Computed values

DFT-LDA run on (112̄0) hexagonal HfTaN₂ surface [P6̄m2], 7.5 Å thick film (remark: doubtful: it includes the strain energy of another functional's geometry) finished: surface energy = 3.17 J/m²